Computed values

1. Ba2Sc2(B2O5)(BO3)2 [C2/c]: r²SCAN magnetic moment 0.00 μ_B/atom
2. Ti4CrGe3 [P-31m]: r²SCAN cell volume per atom 15.3 A^3/atom
3. Sc3SbTe2 [R-3m]: r²SCAN+rVV10 computed electronic band gap 0.00 eV
4. Mg5CdO6 [P-3m1], temperature: 300: r²SCAN lattice contribution to the thermal conductivity at 300 K, maximized over direction (Boltzmann equation, r2SCAN functional) 16.93 W m⁻¹ K⁻¹, directionally averaged lattice thermal conductivity κl at 300 K for a monoisotopic composition (Peierls–Boltzmann equation, r2SCAN) 14.34 W m⁻¹ K⁻¹, Γ_4ph/Γ_total of heat-carrying phonons at 300 K (r2SCAN, BTE) 8.6 %, phonon mean free path at which the normalized cumulative κL reaches 0.5 (BTE with r2SCAN, T = 300 K) 11.7 nm, a-axis lattice thermal conductivity at 300 K (r2SCAN, phonon BTE) 16.93 W m⁻¹ K⁻¹, κ_lat,b (300 K, BTE, r2SCAN) 16.93 W m⁻¹ K⁻¹
5. CoMnV4O12 [C2/m]: r²SCAN+U Debye-averaged speed of sound 3.32 km/s, longitudinal sound velocity along the fastest direction 7.60 km/s, speed of the slowest acoustic mode in its slowest direction 1.91 km/s, polycrystalline specific acoustic impedance ρv_L 22.7 MRayl, minimum lattice thermal conductivity at 300 K (Cahill model) 1.13 W m⁻¹ K⁻¹
6. BaP4Te2 [Pnma]: perturbation theory (r²SCAN) ε_inf specified in the AMSET settings 9.9
7. Ba2In7Ge [P4mm], spin-orbit: if heavy: phonons alone in r²SCAN, at 300 K phonon-limited electrical resistivity at 300 K 41.76 uOhm cm, electron mean free path λ at 300 K (r2SCAN, with any SOC correction) 7.1 nm
8. SrMnO2Br [Cmcm]: Boltzmann equation in r²SCAN+U κC/(κP + κC) at T = 300 K (r2SCAN+U phonon BTE) 4.34 %, mean relative phonon linewidth at 300 K (BTE, r2SCAN+U) 1.98 %
9. TlCuTiSe3 [P21/m]: a photodiode's simulation (drift-diffusion, with HSE06's gap and AMSET on r²SCAN's bands) photodetector bandwidth 1.48 GHz, η × f_3dB 1.48 GHz, saturation photocurrent density 269.8 A/cm²
10. Ca2VO3 [P-3m1]: r²SCAN+U E_form -2.90 eV/atom
11. Cd2UO5 [C2/c]: r²SCAN incompressibility 113 GPa
12. RbSnP [P63mc]: PBEsol, with HSE06's band energies hole weighted mobility μw (mobility × DOS mass^(3/2)) 73 cm²/Vs, in-plane hole mobility (ab plane of a tetragonal, trigonal or hexagonal crystal) 38 cm²/Vs
13. Rh4ZnSi2 [I4/mmm]: r²SCAN computed electronic band gap 0.00 eV
14. Pu6In2C [Fm-3m]: Meep, on r²SCAN extinction ratio of the wire-grid polariser at a wavelength of 365 nm 24.1 dB, wire grid polarizer transmission (365 nm) 65 %
15. AuZnGa [F-43m]: the bands' velocities (r²SCAN, with PBEsol's spin-orbit correction) ωp (r2SCAN + SOC correction, if any) 8.58 eV
16. ilmenite-type zinc metastannate [R-3]: DD-r²SCANH with spin-orbit coupling lowest direct band-to-band transition energy minus band gap in DD-r2SCANH 0.07 eV
17. RbLi2P [Pmmn]: HSE06 computed min. direct gap 1.56 eV
18. ZnIn5S8 [F-43m]: r²SCAN density 4.68 g/cm^3, energy above the lowest-energy combination of other phases 43 meV atom⁻¹, E_coh 3.40 eV/atom, total density of states (TDOS) at EF 0.20 per eV per atom
19. GdMoO5 [P21/c]: r²SCAN density 5.32 g/cm^3, energy above the lowest-energy combination of other phases 53 meV atom⁻¹, E_coh 6.01 eV/atom
20. rubidium hexaboride [Pm-3m]: r²SCAN reflectance difference between polarizations at 800 nm 0 points
21. BaZn2O3 [Immm]: r²SCAN lattice contribution to the thermal conductivity at 300 K, maximized over direction (Boltzmann equation, r2SCAN functional) 4.30 W m⁻¹ K⁻¹
22. Cu2BeSiTe4 [I-42m]: r²SCAN E_form -0.18 eV/atom
23. Al17O21N3 [P1]: HSE06 E_form -2.86 eV/atom
24. ordered CaZr0.25Ti0.75GeO5 [P-1]: Boltzmann equation in r²SCAN off-diagonal share of the lattice thermal conductivity at 300 K from r2SCAN Boltzmann transport 32.43 %, ratio of κL in the most conductive direction to that in the least conductive at 300 K (Boltzmann transport, r²SCAN) 1.29, lattice thermal conductivity along the least conductive direction at 300 K (BTE, r2SCAN) 2.46 W m⁻¹ K⁻¹, mean phonon Γ/ω (r2SCAN, 300 K) 3.7 %, directionally averaged lattice thermal conductivity κL at 300 K from the r2SCAN phonon BTE 2.79 W m⁻¹ K⁻¹